Simulation summary

| crystal | system | theory | remark | activation barrier from the adsorbed reactant [eV] |
|---|---|---|---|---|
| Ru(PF3)* → Ru* + PF3* on Ru(0001) with 9.8 preadsorbed O atoms per nm² | surface cell area 1.02 nm² | r2SCAN+rVV10//rev-vdW-DF2 | the same calculation in rev-vdW-DF2 missed its lab check on clean surfaces' barriers; the barrier may be too high, as the path starts above the reactants' lowest state; the saddle has no imaginary mode on a rigid slab | 0.95 |
| the reaction Al(CH3)F* → AlF* + CH3* on Mo(111) | - | RPBE//rev-vdW-DF2 | - | 0.42 |